DFT results

Formula & Symmetry & System & Functional & Calculated least direct gap [eV] & observed \\
\hline
lanthanum rhodium oxide (LaRhO$_{3}$) & Pnma, orthorhombic & using the r²SCAN-relaxed structure & HSE06 hybrid DFT & 2.13 & band gap 1.6 eV \\
zirconium selenide (ZrSe$_{3}$) & P2$_{1}$/m, monoclinic & - & HSE06 hybrid DFT & 1.37 & - \\